First-principles data

- ordered GaSe0.5S0.5 in P2/m, #10, +1% uniaxial strain parallel to [010]: PBEsol lattice parameter along the a axis 4.489 Å, b 3.795 Å, length of lattice vector c 9.918 Å, theoretical density 4.925 g/cm3, mean nearest-neighbour distance 2.395 Å, smallest first-neighbour distance of gallium 2.366 Å